At the r2SCAN+rVV10 level, C<sub>28</sub>H<sub>38</sub>Cl<sub>2</sub>Cu<sub>2</sub>N<sub>2</sub>P<sub>2</sub>PtS<sub>2</sub> (space group P-1, No. 2) shows a valence-band separation E<sub>v1</sub> − E<sub>v2</sub> of 0.06 eV.